formula	space group	functional	net moment [μB/atom]
Ag₂TiTeO₆	R3	r²SCAN	0.0
ordered Zr₄.₅Ti₀.₅In	P4/mmm	r²SCAN	0.0